Calculated properties

We ran DFT (r2SCAN) on AlFeO4 (P21/c) (remark: not the ground state) and found that its E_form is -2.02 eV atom⁻¹.